AFQMC on cohesion (with the RPA's size correction) run on orthorhombic BeCN₂ (No. 57) finished: auxiliary-field QMC cohesive energy E_coh = 5.74 eV per atom, proportion of the cohesion energy arising from correlation effects = 35 %
HSE06 run on MoSi2N4 (P-6m2) finished: formation enthalpy = -1.0 eV per atom